formula  space group  case  functional  theoretical band gap Eg [eV]
TiZr2Si2  P4/mbm  on the lattice of TiTa2Si2  r2SCAN  0.00